Simulation summary

Q: What does transition-state theory on rev-vdW-DF2//r2SCAN+rVV10 (no better than guessing on published processes) give for the initial uptake of tricarbonyl(trimethylenemethane)ruthenium after the inhibitor pyridine (100 Pa; a layer with a one-molecule gap in each cell wherever it stays) on bare C54-TiSi2(001) vs. a-SiO2 (4.1 OH/nm²) (precursor pressure at the surface 10 Pa) (remark: this method missed its lab check on sticking probabilities; first steps on ideal surfaces, not a film's selectivity; one patch of a glass that a learned potential made; the reference surface relaxed to a lower form; the slab has a lower form; this approach missed its lab check on selectivity; uptake on TiSi2(001) is rough)?
A: The orders of magnitude in uptake-rate ratio, TiSi2(001) over SiO2, at 150 °C is -11.4.